Simulation summary

(001) monoclinic chromium hafnium carbide Cr₂Hf₂C₃ surface [C2/m, no. 12], d_slab = 9.7 Å / PBEsol+DMFT / largest lasting moment of a d shell in the paramagnet: 1.204 μB / largest instantaneous moment of a d shell: 2.211 μB
tetragonal cesium rubidium osmium oxide CsRb₂OsO₄ [I4̄m2, no. 119], Ru_Os, substitution level 1/4 / PBEsol+DMFT / largest lasting moment of a d shell in the paramagnet: 2.171 μB / largest instantaneous moment of a d shell: 2.432 μB
tetragonal Ti-Au-Al compound TiAu₂Al [P4/mmm, no. 123] / PBEsol+DMFT / largest lasting moment of a d shell in the paramagnet: 0.577 μB / largest instantaneous moment of a d shell: 1.726 μB / mass enhancement of the quasiparticles: 1.503
MoMnCo6 [Amm2] / PBEsol+DMFT / largest lasting moment of a d shell in the paramagnet: 2.314 μB / largest instantaneous moment of a d shell: 2.949 μB / mass enhancement of the quasiparticles: 2.422
orthorhombic strontium molybdenum tungsten oxide Sr₄MoWO₈ [Cmmm, no. 65] / PBEsol+DMFT / largest lasting moment of a d shell in the paramagnet: 1.746 μB / largest instantaneous moment of a d shell: 2.272 μB / mass enhancement of the quasiparticles: 2.706
VCo2Ga3 [P4/mmm], neutral Co-on-V antisite, 24-atom cell / PBEsol+DMFT / largest lasting moment of a d shell in the paramagnet: 0.997 μB / largest instantaneous moment of a d shell: 1.943 μB
LiVSe2 [R3m] / PBEsol+DMFT / largest lasting moment of a d shell in the paramagnet: 0.175 μB / largest instantaneous moment of a d shell: 1.925 μB
tetragonal Mg-Mn-Pd compound MgMnPd₁₄ [P4/mmm, no. 123], V_Pd⁰ (site 2 of 5), 32-atom supercell / PBEsol+DMFT / largest lasting moment of a d shell in the paramagnet: 4.167 μB / largest instantaneous moment of a d shell: 4.240 μB
L12 TaCo₃, Sb_Ta, 25% Sb doping / PBEsol+DMFT / largest lasting moment of a d shell in the paramagnet: 0.243 μB / largest instantaneous moment of a d shell: 1.440 μB
rhombohedral lithium ruthenium hydride Li₄RuH₆ [R3̄c, no. 167] / PBEsol+DMFT / largest lasting moment of a d shell in the paramagnet: 0.012 μB / largest instantaneous moment of a d shell: 1.164 μB
CrPt [P4/mmm] / PBEsol+DMFT (remark: not the ground state) / largest lasting moment of a d shell in the paramagnet: 1.541 μB / largest instantaneous moment of a d shell: 2.559 μB / mass enhancement of the quasiparticles: 2.809
anti-CdI2-type Ti₂O, Au_Ti, 25% Au doping / PBEsol+DMFT / largest lasting moment of a d shell in the paramagnet: 0.288 μB / largest instantaneous moment of a d shell: 1.660 μB